First-principles data

| formula | system | method | surface energy [J/m²] |
|---|---|---|---|
| β-ReO$_{2}$ | (001) face | r2SCAN+rVV10 | 2.43 |